* tetragonal Al₂Ba₂InS₈V [P4̄2m, #111]: PBEsol (remark: doubtful: the gap is so narrow that the bands may be inverted) hole effective mass (harmonic mean over directions) 0.915 mₑ
* KNaSr2Cl6 [R3]: HSE06 (remark: doubtful) hole effective mass (harmonic mean over directions) 2.263 mₑ
* orthorhombic CaCl₈MgSr₂ [Cmmm, #65]: r2SCAN hole effective mass (harmonic mean over directions) 2.536 mₑ
* monoclinic C₁₈H₁₄N₂S₄ [P2₁/c, #14]: rVV10 hole effective mass (harmonic mean over directions) 4.081 mₑ
* rhombohedral AuBa₂BrS₂ [R3̄m, #166]: BEEF-vdW hole effective mass (harmonic mean over directions) 3.501 mₑ
* monoclinic CdPb₂S₆Sn₃ [C2/m, #12]: LDA (remark: doubtful: the gap is so narrow that the bands may be inverted) hole effective mass (harmonic mean over directions) 0.154 mₑ
* hexagonal KO [P6₃/mmc, #194]: PBEsol (remark: doubtful) hole effective mass (harmonic mean over directions) 2.453 mₑ
* Al7As4Sb3 [R3], +1.6% uniaxial strain along [0001]: mTASK hole effective mass (harmonic mean over directions) 0.294 mₑ
* monoclinic O₂Sr [C2/c, #15]: r2SCAN (remark: doubtful: the differences between the cells may be largely numerical noise or rounding) hole effective mass (harmonic mean over directions) 1.829 mₑ
* orthorhombic BeSiN2 [Pna21], -0.5% biaxial strain in the (010) plane: r2SCAN hole effective mass (harmonic mean over directions) 0.779 mₑ, elastic strain energy 0.853 meV/atom, average in-plane stress (tensile positive) -2.869 GPa
* monoclinic BaO₃Sr₂ [C2/c, #15]: r2SCAN hole effective mass (harmonic mean over directions) 1.709 mₑ, ΔE vs. Immm order -0.553 meV/atom
* monoclinic Ag₂F₂SeSr₂Te [Cm, #8]: r2SCAN hole effective mass (harmonic mean over directions) 0.587 mₑ, ΔE vs. P4mm order 2.916 meV/atom
* orthorhombic Cl [Cmce, #64], under 1.5 GPa: rev-vdW-DF2 (remark: doubtful) hole effective mass (harmonic mean over directions) 3.211 mₑ
* tetragonal Ga₂N₅Sc₃ [I4̄m2, #119], (001) plane strained biaxially by -2.4%: PBEsol hole effective mass (harmonic mean over directions) 0.935 mₑ, elastic strain energy 9.042 meV/atom, average in-plane stress (tensile positive) -4.713 GPa
* tetragonal Cs₂FH₄In [P4/mmm, #123]: mTASK hole effective mass (harmonic mean over directions) 1.513 mₑ
* tetragonal N₄Rb₂TiW [I4̄, #82], (001) plane strained biaxially by +1%: SCAN+rVV10 hole effective mass (harmonic mean over directions) 0.693 mₑ